Crystal, Space group, Functional, Result
triclinic Li₂Pt₂La₄In₇Mg, #1, DFT-r2SCAN, mean distance from In to its 12 nearest neighbours 3.260 Å
monoclinic Sn₃InAu₁₀Co₂, #8, DFT-PBEsol, mean distance from In to its 12 nearest neighbours 2.921 Å; mean distance from Sn to its 12 nearest neighbours 2.953 Å
orthorhombic Zn₃Y₃In₂Mg, #38, DFT-r2SCAN, mean distance from In to its 12 nearest neighbours 3.148 Å
orthorhombic InAl₂Ni₅, #65, DFT-r2SCAN, mean distance from In to its 12 nearest neighbours 2.650 Å
monoclinic Sn₄In₃TlTi₄, #8, DFT-r2SCAN, mean distance from In to its 12 nearest neighbours 3.150 Å; mean distance from Tl to its 12 nearest neighbours 3.153 Å
Hf3Ti3AlIn, Pmm2, DFT-r2SCAN, mean distance from In to its 12 nearest neighbours 3.013 Å
Zn8InGa3Mg4, P-1, DFT-r2SCAN, mean distance from In to its 12 nearest neighbours 2.965 Å